Computed values

| compound | symmetry | method | bulk modulus B [GPa] | experiment |
|---|---|---|---|---|
| Ti2FeRu4RhB2 | P4/mbm | r²SCAN | 257 | - |
| Ba2YAlTe5 | Cmc21 | r2SCAN+rVV10 | 33 | - |
| chalcopyrite CuGaS2 | I-42d | r2SCAN+rVV10 | 89 | bulk modulus = 97 GPa (chalcopyrite) |
| A-site-ordered perovskite DyCu3Mn4O12 | - | r²SCAN | 232 | - |
| KBi5Nb4O18 | Cm | r²SCAN | 60 | - |
| MgCd2Te3 | Cc | r²SCAN | 39 | - |
| HfTi5C6 | C2/m | r²SCAN | 257 | - |
| AlCrO3 | P21/m | r2SCAN+U+rVV10 | 165 | - |